Computed values

Y2AgSn3 in No. 69 was studied in r²SCAN, where its states at the Fermi level equals 0.37 per eV per atom.

Ca3Ag7Ga2 in No. 166 was studied in r²SCAN, where its nearest neighbours (Ag–Ga) equals 2.70 Å, its nearest neighbours (Ag–Ag) equals 2.83 Å, its nearest neighbours (Ca–Ag) equals 3.29 Å and its nearest neighbours (Ca–Ga) equals 3.29 Å.